Calculated properties

Task: estimate the r2SCAN meta-GGA result for one additional B atom incorporated in an amorphous TaN matrix (one supercell, lowest-energy site, neighbors Ta 2.13, Ta 2.14, Ta 2.20, Ta 2.27, Ta 2.31, Ta 2.42 Å) (remark: a most stable site has a host atom moved to another place, and a lower one may have been missed; a learned potential made the glass).
Answer: lowest of the three B vibrational frequencies with host atoms fixed 540 cm⁻¹, partial-Hessian vibrational frequency (only the B atom displaced, middle of three modes) 706 cm⁻¹ and highest of the three local vibrational mode (LVM) frequencies of B in the frozen host 846 cm⁻¹

Q: What does RPBE on rescaled r²SCAN geometries give for the V_C–B complex in dimolybdenum carbide (Mo2C) [Pbcn, No. 60] (B uptake from B2H6 with H2 evolution, at a site bordered by 6 Mo, counting the cost of creating the vacancy by moving one C to its elemental phase) (remark: not checked against measurements)?
A: The solution energy E_sol excluding zero-point energy is 0.10 eV and the heat of solution with the ZPE correction calculated in r2SCAN is -0.20 eV.